First-principles data

amorphous InGaZnO4 of low density (5.24 g/cm³), O atom (bonded to 2 In and 1 Ga; 3.86 Å from the defect) at an O vacancy (charge +2; the missing O was bonded to 1 In and 3 Zn; nearest metals In at 2.2 Å, Zn at 2.3 Å, Zn at 2.4 Å, Zn at 2.5 Å and Ga at 3.6 Å) by DFT (r2SCAN) (remark: not checked against measurements; a learned potential made the glass; includes a lasting rearrangement of the glass; without the cell's charged background, about 0.2 eV higher per unit of positive charge; with the core hole its sign may differ) → initial-state O 1s core-level binding energy shift relative to the O average in the defect-free film -0.04 eV, initial-state O 1s core-level binding energy shift relative to the same atom in the defect-free structure 0.31 eV